Computed values

Q: What does HSE06 give for K2O5Si2 [Cc, monoclinic]?
A: The calculated min. direct gap is 6.08 eV.